Calculated properties

With r²SCAN+rVV10, we obtain for an F atom (bonded to Cl; accepting an H bond from O) of intact adsorbed ClF3 on hydroxyl-terminated wurtzite ZnO(0001) with bridging OH at a surface density of 5.6 nm⁻² (coverage 0.92 per nm²) (remark: the slab has an unscreened polarization field; partly dissociated, with a bond stretched by over 18%; at best metastable, as a reacted form is lower; a bond of the surface opens) a bond length F-Cl of 1.88 Å, a hydrogen-bond length from H to its acceptor (accepted from O) of 1.80 Å and a height above the adsorbate-free surface's top heavy atom of 2.4 Å.